Calculated properties

formula	symmetry	theory	⟨V_Bader⟩(Mn) [Å^3]	⟨V_Bader⟩(N) [Å^3]
Mn2N	Cmcm	r2SCAN	11.5	10.3